Calculated properties

Q: What does ωB97M-V/SMD//B3LYP-D4 give for the cleavage by aqueous HCl of the Hf–N bond in a Hf(OH)<sub>3</sub>-NHHf(OH)<sub>3</sub> cluster modeling the oxidized surface of hafnium nitride (with 3 extra waters treated explicitly, 1 mol L⁻¹ preassembled etchant, metal first coordinates the incoming group) (remark: this method missed its lab check; includes the metal's uptake of water; the metal may hold too few waters; forms with a further bridge, which can be much lower, were left out)?
A: The electronic energy of the reactant complex relative to the isolated reactants is -271.8 kJ mol⁻¹, the electronic energy change from the separated reactants to the first transition state (forming the Hf-Cl bond) is -244.4 kJ mol⁻¹, the electronic energy of the pre-cleavage intermediate bearing a new non-water ligand on the metal, referenced to the free reactants is -285.5 kJ mol⁻¹, the ΔE(TS2, Hf–N cleavage) relative to separated reactants is -227.6 kJ mol⁻¹ and the electronic energy of the product complex relative to the isolated reactants is -317.2 kJ mol⁻¹.

Q: What does ωB97M-V/SMD//B3LYP-D4 give for the first transition state in the aqueous cleavage of the Si-Si bond of Si(SiH3)(OH)2-SiH3 (a cluster model of silicon) by OH⁻ with N(CH3)4⁺ (3 further explicit waters, etchant at 1 mol/L, its parts already together, associative path; at this point: Si-O forms)?
A: The Wiberg bond order between the central Si and the leaving Si is 0.93, the intrinsic atomic orbital partial charge on the central silicon atom is 1.08 e, the IAO partial charge of the leaving silicon atom is 0.33 e and the Wiberg bond order (WBO) of the forming silicon–oxygen bond is 0.19.

Task: estimate the r2SCAN+rVV10 result for a single Co adatom on 1.5% biaxially tensile-strained Ru(0001) (remark: not checked against measurements).
Answer: E<sub>a</sub> for hopping along the fast-diffusion direction 0.235 eV

Task: estimate the r2SCAN+rVV10//rev-vdW-DF2 result for the reaction Mo((CH3)3CN)2(N(CH3)2)* → Mo((CH3)3CN)(N(CH3)2)* + (CH3)3CN* on Si-terminated hexagonal MoSi2(10-11) (remark: the same calculation in rev-vdW-DF2 missed its lab check).
Answer: E<sub>a</sub> from the adsorbed reactant 0.51 eV

Task: estimate the HSE06-D3(BJ)//r2SCAN+rVV10 result for bare hexagonal La2O3(0001) (1.20 nm² cell).
Answer: E<sub>v</sub> of the slab relative to E<sub>vac</sub> -6.37 eV and conduction band minimum of the slab relative to vacuum -0.98 eV

Task: estimate the rev-vdW-DF2 result for the sublimation 1/2 La2(C4H14NSi2)6(s) → LaC12H42N3Si6(g) (C4H14NSi2 has SMILES C[SiH](C)[N-][SiH](C)C) (molecular crystal in the P-1 structure, primitive cell of 2 formula units) (remark: this method missed its lab check on differences between like compounds; this functional's sublimation energies depend on the pseudopotentials).
Answer: magnitude of the static lattice energy (vibrations neglected) 177.2 kJ mol⁻¹ and solid-to-gas enthalpy change at 298 K 170.4 kJ mol⁻¹

Task: estimate the DFT-r2SCAN result for Al at the coincidence interface of Cu(111) with Si-terminated 3C-SiC(111) (substituting for Cu 1.0 Å from the interface plane, one solute atom per 0.72 nm², matched at 13:9 surface cells, rotated by 13.9°, SiC strained by -1.4% and -1.4%) (remark: not checked against measurements; an idealized interface, with no sites tried inside the SiC).
Answer: E<sub>seg</sub> vs. substitutional solute in bulk Cu (E<sub>seg</sub> < 0: segregation favored) 0.16 eV

Q: What does PBEsol ΔSCF on r2SCAN+rVV10 geometries give for a Ta atom (bonded to 5 Cl, and to N of the surface) of intact adsorbed TaCl5 on NH<sub>2</sub>/NH-terminated a-Si<sub>3</sub>N<sub>4</sub> (4.3 NH<sub>2</sub> nm⁻², 4.3 NH nm⁻²) (θ = 0.86 nm⁻²) (remark: its lab check passed, but had no case like this; one small patch, and a learned potential made the glass; the surface is metastable, as it has a lower form; its calibration, in a metal, may not carry over; a bond of the surface opens; less sure, as electrons probably drifted into a level that the hole pulls down; less sure for a transition metal in a compound)?
A: The Ta 4f7/2 BE (vs. E<sub>vac</sub> of the adsorbate-free surface, one-point calibration to experiment) is 29.78 eV.

Task: estimate the HSE06 on r2SCAN geometries result for a Zn atom (neighbours O at 1.87, 1.96 and 1.98 Å; H at 1.77 Å; nearest metal Zn at 2.91 Å; 1.72 Å from the defect) at an O vacancy holding one H (charge +1; as H on metal; the missing O was bonded to 1 Ga and 3 Zn; nearest metals Zn at 1.7 Å, Zn at 1.9 Å, Zn at 2.2 Å, Ga at 2.9 Å and Zn at 2.9 Å) in amorphous In-Ga-Zn oxide (In:Ga:Zn = 1:3:6) (remark: such values missed their lab check; a learned potential made the glass).
Answer: C_Q (e²qQ/h) of ⁶⁷Zn -19.0 MHz and electric-field-gradient (EFG) asymmetry η 0.26

Task: estimate the ωB97M-V//ωB97X-D3(BJ) result for the gas-phase dissociation SiMeF3⁻ → SiF3 + CH3⁻ (remark: not checked against measurements; the ion is at best metastable).
Answer: fragmentation energy at 0 K 3.43 eV

Q: What does ωB97M-V without VV10//ωB97X-D3(BJ) give for gaseous SnH2(C2H4) (name: (ethylene)dihydridotin) (remark: not checked against measurements)?
A: The isotropic static electronic polarizability is 11.9 Å3.

Task: estimate the RPBE ΔSCF on r2SCAN+rVV10 geometries result for an O atom (bonded to C; one of 2 alike) of intact adsorbed CoCp(CO)2 on bare (010) surface of NiSi (space group Pnma, b < a and b < c) (θ = 0.89 nm⁻²) (remark: not checked against measurements; the thin slab distorts; the surface is metastable, as it has a lower form; partly dissociated, with a bond stretched by over 18%; a bond of the surface opens).
Answer: core-level O 1s binding-energy shift (relative to O bonded to C in gaseous CoCp(CO)2, after adding the adsorbate-free surface's work function) -2.96 eV

Q: What does DFT-HSE06 give for hexagonal YRhSn (P-62m, hexagonal) (r²SCAN geometry)?
A: The ρ₀λ product along a (constant mean free path approximation) is 27.2 ×10⁻¹⁶ Ω m², the (ρ₀λ)_c, constant mean free path is 14.5 ×10⁻¹⁶ Ω m² and the ρλ product (constant mean free path, from the direction-averaged conductivity) is 21.0 ×10⁻¹⁶ Ω m².

Q: What does HSE06-D3(BJ)//r2SCAN+rVV10 give for the etch step *NH + HF(g) → F (on 1 Al) + *NH-H (HF splitting its H-F bond) on AlN(10-10) surface passivated with one fluorine atom on every top-layer aluminum and one hydrogen atom on every top-layer nitrogen (periodic slab with a lateral area of 0.93 nm²) (remark: the product has a lower form)?
A: The calculated thin-slab band gap including surface states with the products adsorbed is 6.04 eV.

Q: What does transition-state theory on r2SCAN+rVV10 give for the reaction SiCl4(g) → SiCl3* + Cl* (dissociative adsorption; the two halves go to the two atoms of one dimer) at whichever two nearby dimer atoms give the lowest path (bare Si and bare Si) on bare Si(001)-2×1 surface (2.36 nm² slab cell) (remark: this method missed its lab check on barriers)?
A: The log10 of the rate constant in s⁻¹ from the adsorbed state at 800 °C is 10.6 and the log10 of the rate constant in s⁻¹ from the adsorbed state at 1000 °C is 10.8.

Task: estimate the ωB97M-V/SMD//B3LYP-D4 with 12 explicit outer waters result for the aqueous [Co(NO<sub>2</sub>)(H<sub>2</sub>O)<sub>4</sub>]⁺ ion (octahedral, quartet, ligand bound by 2 O; ligand, in any protonation state: nitrite).
Answer: total charge on the outer waters from IAO population analysis 0.43 e

Q: What does transition-state theory on rev-vdW-DF2//r2SCAN+rVV10 give for the reaction O-[C4H12NSi]* + Hf(OtBu)4 → O-Hf(OtBu)3* + [C4H12NSi]OtBu (Hf(OtBu)4 = tetrakis(tert-butoxo)hafnium) at a full inhibitor layer of bis(dimethylamino)dimethylsilane (bound by SiMe2(NMe2)2 + H* → SiC4H12N* + C2H7N; 1.7 per nm²), less one molecule per cell, on a-HfO<sub>2</sub> slab with 6.7 surface OH per nm² (10 Pa gas pressure, 1.19 nm² cell) (remark: not checked against measurements; crowded by its periodic images; from a constrained structure, not a true saddle; one patch of a glass that a learned potential made; with estimated vibrations)?
A: The lg(k/s⁻¹) for the reaction starting from the adsorbed state, 250 °C is -3.3.

Q: What does PBEsol on r2SCAN geometries give for bismuth on a carbon site at a coherent twin boundary (CTB) on (111) in cubic C (Fd-3m, cubic) (net charge +1 e) (remark: not checked against measurements)?
A: The segregation energy at the site closest to the fault plane (negative = bound) is -0.550 eV.

Task: estimate the ωB97M-V//ωB97X-D3(BJ) result for the gas-phase fragmentation of GeHI⁺ to I⁺ and neutral GeH (remark: not checked against measurements).
Answer: fragmentation energy at 0 K 4.09 eV

Q: What does HSE06 on r2SCAN geometries give for a Zn atom (neighbours O at 1.92, 1.99, 2.07 and 2.21 Å; H at 1.68 Å; nearest metal Zn at 2.77 Å; 1.68 Å from the defect) at interstitial H (charge -1; as H on metal; nearest metals Zn at 1.7 Å, In at 1.7 Å, Zn at 2.5 Å, In at 3.1 Å and In at 3.3 Å) in a-In–Ga–Zn–O with cation ratio In:Ga:Zn = 5:1:3 (remark: such values missed their lab check; a learned potential made the glass; usually not the lowest form at this charge)?
A: The C_Q (e²qQ/h) of ⁶⁷Zn is 25.3 MHz and the electric-field-gradient (EFG) asymmetry η is 0.51.

Task: estimate the HSE06 on r2SCAN geometries result for an O atom (bonded to 2 In and 1 Ga at 1.81 to 2.07 Å) in amorphous indium gallium oxide with an atomic In:Ga ratio of 3:1 (quenched sample no. 3, free of defects) (remark: such values missed their lab check; a learned potential made the glass).
Answer: ¹⁷O quadrupolar coupling constant C_Q 6.51 MHz

Task: estimate the transition-state theory on r2SCAN+rVV10 result for the reaction Mo(CO)6 → Mo(CO)5* + CO* at a full inhibitor layer of (dimethylamino)trimethylsilane (bound by SiMe3(NMe2) → SiC5H14N* + ½ H2; 2.0 per nm²) on clean (110) facet of W (10 Pa gas pressure, 1.48 nm² cell) (remark: not checked against measurements; from a constrained structure, not a true saddle; the inhibitors move aside, over an unknown barrier; the rate leaves out the wait in a deeper state, so may be far too fast; the top may be a constrained point on the way into the layer; with estimated vibrations).
Answer: log10 of the pre-exponential factor for the reaction from the adsorbed state in s⁻¹ at 250 °C 10.4, lg(k/s⁻¹) for the reaction starting from the adsorbed state, 250 °C 12.1, log10(k<sub>rev</sub>/s⁻¹) at 250 °C -25.6 and log10 γ (γ = reaction probability per collision) at 250 °C -1.0

Q: What does ωB97M-V//ωB97X-D3(BJ) give for MnCl(CO)5 → Mn(CO)5 + Cl (gas phase) (remark: not checked against measurements; far from the other functionals)?
A: The dissociation energy at 0 K is 3.39 eV.

Q: What does r2SCAN-D4//ωB97X-D3(BJ) give for the gas-phase dissociation SiPh(OMe)2 → SiPh(OMe) + OCH3 (remark: not checked against measurements)?
A: The dissociation energy at 0 K is 3.30 eV.

Q: What does HSE06 ΔSCF on r2SCAN+rVV10 geometries give for a surface Al atom (bonded to 3 O and F; 1.7 Å below the adsorbate-free surface's top heavy atom) beside reacted InMe3 (split into C2H6In (on F) and CH3 (on Al)) on F/a-Al<sub>2</sub>O<sub>3</sub> at 7.2 F atoms nm⁻² (θ = 0.90 nm⁻²) (remark: its lab check passed, but had no case like this; one small patch, and a learned potential made the glass; the surface is metastable, as it has a lower form; other products may be lower)?
A: The XPS chemical shift of Al 2p3/2 from the substrate component is -0.66 eV.

Task: estimate the transition-state theory on ωB97M-V//r2SCAN+rVV10 result for the etch step (*O)2SiF2 + CF2(g) → (*O)SiF2-CF2-*O (CF2 inserting into the Si-O back bond; once the site has reacted with 1 HF) on α-cristobalite SiO<sub>2</sub>(101) with 4.9 ≡Si-OH per nm² (one OH per surface Si bearing it) (lateral cell area of 1.63 nm²) (remark: r2SCAN+rVV10 missed its lab check on barriers).
Answer: log10 r (r in s⁻¹ per free site) from the gas phase at 1 Torr, 25 °C -8.2, log10 r (r in s⁻¹ per free site) from the gas phase at 1 Torr, 250 °C -4.3, log10 r (r in s⁻¹ per free site) from the gas phase at 1 Torr, 600 °C -2.1, log10 of the rate constant (s⁻¹) from the adsorbed state at 25 °C -2.4, log10 of the rate constant (s⁻¹) from the adsorbed state at 250 °C 3.3 and log10 of the rate constant (s⁻¹) from the adsorbed state at 600 °C 6.4

Task: estimate the ωB97M-V//ωB97X-D3(BJ) result for the polar dissociation of an isolated CF<sub>3</sub>CHF molecule to C<sub>2</sub>HF<sub>3</sub>⁺ and F⁻ by electron impact (parent molecule: 1,2,2,2-tetrafluoroethyl radical) (remark: not checked against measurements).
Answer: reaction threshold energy from thermochemistry at 0 K 9.38 eV

Q: What does HSE06 on r2SCAN geometries give for a Ga atom (bonded to 4 O; 3.43 Å from the defect) at interstitial H (charge -1; as H on metal; nearest metals Ga at 1.5 Å, In at 3.0 Å, Ga at 3.2 Å, Ga at 3.4 Å and Ga at 3.5 Å) in amorphous InGaZnO4 of low density (4.75 g/cm³) (remark: such values missed their lab check; a learned potential made the glass; usually not the lowest form at this charge)?
A: The NQCC C_Q for Ga-71 is -16.4 MHz.

Task: estimate the DFT (LDA) result for Hf<sub>0.5</sub>Zr<sub>0.5</sub>O<sub>2</sub>:Ge (18.8 cat%) in the monoclinic P21/c phase (no applied stress, one SQS realization with cell contents Hf<sub>13</sub>Zr<sub>13</sub>Ge<sub>6</sub>O<sub>64</sub>) (remark: not checked against measurements; the polar phase is strongly distorted; the monoclinic phase is strongly distorted).
Answer: ΔE vs. Pca2_1 -36.0 meV per formula unit

Q: What does r2SCAN+rVV10 give for HfO<sub>2</sub> (polar orthorhombic Pca2₁) doped with Yb on 12.5% of the cation sublattice and charge-balanced by vacancies on 3.12% of O sites (zero external stress, single Hf<sub>28</sub>Yb<sub>4</sub>O<sub>62</sub> SQS cell, concerted ferroelectric switching via tetragonal geometry) (remark: 4f levels left out)?
A: The transition-state cell volume normalized per cation site is 33.51 Å3 and the calculated band gap (at the transition state) is 4.54 eV.

Task: estimate the PBEsol on rescaled r2SCAN geometries result for a freestanding [111]-oriented nanowire, 1.55 nm in diameter, of cubic RhAl (Pm-3m, cubic) (modeled as a periodic Al<sub>37</sub>Rh<sub>37</sub> cell of 74 atoms) (remark: this method missed its lab check on elements' work functions).
Answer: workfunction ϕ 4.71 eV

Q: What does DFT-r2SCAN give for cubic Mo (Im-3m, cubic) (stretched along [111] with all other stress components relaxed to a constant 2 GPa hydrostatic tension, stress and strain in excess of their hydrostatic values) (remark: past the first instability in r2SCAN)?
A: The true stress at 22.5% elongation is 30.9 GPa, the true stress at 25% elongation is 31.3 GPa and the true stress at 27.5% elongation is 30.4 GPa.